Calculated properties

[rev-vdW-DF2] CH3OH on Si-terminated MnP-type RhSi(011), axes b < a < c: shortest O–Si bond length between adsorbate and surface = 1.95 angstrom, max. C-H bond length (adsorbate) = 1.10 angstrom, intramolecular C–O bond length of the adsorbed species = 1.47 angstrom, intramolecular O–H bond length of the adsorbed species = 0.99 angstrom
[r2SCAN+rVV10] atomic O adsorbed on α-quartz SiO2(10-10) with 7.6 vicinal silanols per nm², coverage 0.76 per nm² (remark: at best metastable, as a reacted form is lower in r2SCAN+rVV10; a bond of the surface opens): shortest bond from adsorbate O to surface Si = 1.66 angstrom, shortest O–O adsorbate–surface bond = 1.49 angstrom
[rev-vdW-DF2] SiI2OC(CH3)(CHC(CH3)(O))* on Si-terminated PtSi(011) (b < a < c setting): shortest O–Si bond length between adsorbate and surface = 1.68 angstrom, shortest C–Si bond length between adsorbate and surface = 1.97 angstrom, shortest Si–Pt bond length between adsorbate and surface = 2.35 angstrom, shortest I–Si bond length between adsorbate and surface = 2.63 angstrom, longest intra-adsorbate C-C bond length = 1.53 angstrom, max. C-O bond length (adsorbate) = 1.46 angstrom
[rev-vdW-DF2] O2 on the Mo/Si-terminated (110) surface of tetragonal MoSi2 (remark: some starts fell apart, so it may be short-lived): shortest O–Si bond length between adsorbate and surface = 1.76 angstrom, shortest O–Mo bond length between adsorbate and surface = 1.98 angstrom, O–O bond distance in the adsorbate = 1.45 angstrom
[rev-vdW-DF2] CH3CH(CH3)O adsorbed on Si-terminated C49-TiSi2(021) (axes a < c < b): shortest O–Si bond length between adsorbate and surface = 1.74 angstrom, shortest O–Ti bond length between adsorbate and surface = 2.15 angstrom, longest intra-adsorbate C-C bond length = 1.52 angstrom, intramolecular C–O bond length of the adsorbed species = 1.48 angstrom
[rev-vdW-DF2] adsorbed O atom on Ni/Si-terminated NiSi(111) in the presence of preadsorbed Si (13.0 atoms nm⁻²), simulation cell of 1.16 nm² in the surface plane: shortest O–Si bond length between adsorbate and surface = 1.69 angstrom
[rev-vdW-DF2] H2O adsorbed on a bare CoSi2(111) slab with a Si-Co-Si surface trilayer, adsorbed without dissociation, 0.91/nm²: shortest bond from adsorbate O to surface Si = 2.08 angstrom
[rev-vdW-DF2] SiH3OH adsorbed on Si-terminated tetragonal WSi2(112): shortest O–Si bond length between adsorbate and surface = 1.97 angstrom, intramolecular O–H bond length of the adsorbed species = 0.98 angstrom, intramolecular O–Si bond length of the adsorbed species = 1.74 angstrom, max. Si-H bond length (adsorbate) = 1.49 angstrom
[rev-vdW-DF2] OH adsorbed on Si-terminated ZrSi2(021) (axes c < a < b): shortest O–Si bond length between adsorbate and surface = 1.77 angstrom, shortest O–Zr bond length between adsorbate and surface = 2.31 angstrom, intramolecular O–H bond length of the adsorbed species = 0.98 angstrom
[rev-vdW-DF2] SiO adsorbed on Si-terminated NbSi2(10-12): shortest O–Si bond length between adsorbate and surface = 1.74 angstrom, shortest O–Nb bond length between adsorbate and surface = 2.23 angstrom, shortest Si-Si bond length at the adsorbate/surface interface = 2.58 angstrom, shortest Si–Nb bond length between adsorbate and surface = 2.76 angstrom, intramolecular O–Si bond length of the adsorbed species = 1.78 angstrom
[r2SCAN+rVV10] OH adsorbed on amorphous Si2N2O with 1.7 NH2, 3.4 OH and 3.4 NH per nm², adsorbed without dissociation, 0.85/nm² (remark: one small patch, and a learned potential made the glass; the surface is metastable, as it has a lower form; a bond of the surface opens): shortest bond from adsorbate O to surface Si = 1.63 angstrom, shortest H-bond donated by the adsorbate (O–H···O, H···acceptor distance) = 1.96 angstrom, largest O-H bond length change, adsorbed minus free molecule = -0.004 angstrom
[rev-vdW-DF2] SiH2OC(CH3)(CHC(CH3)(O)) adsorbed on Si-terminated NiSi2(111): shortest O–Si bond length between adsorbate and surface = 1.69 angstrom, shortest C–Si bond length between adsorbate and surface = 2.01 angstrom, shortest Si-Si bond length at the adsorbate/surface interface = 2.37 angstrom, longest intra-adsorbate C-C bond length = 1.53 angstrom, max. C-O bond length (adsorbate) = 1.43 angstrom, intramolecular O–Si bond length of the adsorbed species = 1.66 angstrom
[rev-vdW-DF2] OSiO/TaSi2(10-12) (Si-terminated): shortest O–Si bond length between adsorbate and surface = 1.75 angstrom, shortest O–Ta bond length between adsorbate and surface = 2.23 angstrom, shortest Si-Si bond length at the adsorbate/surface interface = 2.77 angstrom, shortest Si–Ta bond length between adsorbate and surface = 2.99 angstrom, max. O-Si bond length (adsorbate) = 1.76 angstrom
[r2SCAN+rVV10] O adatom on clean β-Si3N4(10-10), adsorbate surface density 0.76 × 10¹⁸ m⁻² (remark: a bond of the surface opens): shortest bond from adsorbate O to surface Si = 1.71 angstrom
[r2SCAN+rVV10] OH adsorbate on dimerized Si0.5Ge0.5(100), 2×1 reconstruction, every dimer atom carrying exactly one Cl, adsorbed without dissociation, 0.82/nm² (remark: one random arrangement of the alloy; a bond of the surface opens): shortest bond from adsorbate O to surface Si = 1.63 angstrom, min. d(H···Cl), H-bond with the adsorbed molecule's O-H as the donor = 2.23 angstrom, largest O-H bond length change, adsorbed minus free molecule = -0.003 angstrom
[rev-vdW-DF2] COOH on the Co/Si-terminated (100) surface of CoSi: shortest O–Si bond length between adsorbate and surface = 1.81 angstrom, shortest C–Co bond length between adsorbate and surface = 1.85 angstrom, shortest C–Si bond length between adsorbate and surface = 2.38 angstrom, max. O-C bond length (adsorbate) = 1.33 angstrom, intramolecular O–H bond length of the adsorbed species = 0.98 angstrom
[rev-vdW-DF2] atomic O adsorbed on Ru/Si-terminated CsCl-type RuSi(110): shortest O–Si bond length between adsorbate and surface = 1.66 angstrom, shortest O–Ru bond length between adsorbate and surface = 2.16 angstrom
[rev-vdW-DF2] SiCl3OC(CH3)(CHC(CH3)(O))* on Si-terminated IrSi(011) (b < a < c setting) (remark: a lower, chelated state may have been missed): shortest O–Si bond length between adsorbate and surface = 1.70 angstrom, shortest C–Si bond length between adsorbate and surface = 1.97 angstrom, longest intra-adsorbate C-C bond length = 1.52 angstrom, max. C-O bond length (adsorbate) = 1.46 angstrom, intramolecular O–Si bond length of the adsorbed species = 1.60 angstrom, max. Si-Cl bond length (adsorbate) = 2.05 angstrom